Calculated properties

Task: estimate the r2SCAN+rVV10 result for Mg2PdIn2 (P4mm).
Answer: ρ 6.32 g/cc, crystal binding energy relative to isolated atoms 3.01 eV per atom and DOS at the Fermi level 0.345 per eV per atom

Q: What does r²SCAN give for Mo$_{3}$SiP$_{2}$ (P$\bar{6}$2m)?
A: The ρ is 7.17 g/cc, the formation energy with respect to competing phases is 42 meV atom⁻¹, the crystal binding energy relative to isolated atoms is 5.30 eV per atom and the DOS at the Fermi level is 0.48 per eV per atom.

Q: What does r2SCAN+rVV10 give for TiBF (Cmcm)?
A: The ρ is 3.94 g/cc, the crystal binding energy relative to isolated atoms is 5.93 eV per atom and the DOS at the Fermi level is 0.358 per eV per atom.

Q: What does r²SCAN give for CsHBr$_{4}$ (Cm)?
A: The ρ is 3.72 g/cc and the crystal binding energy relative to isolated atoms is 2.21 eV per atom.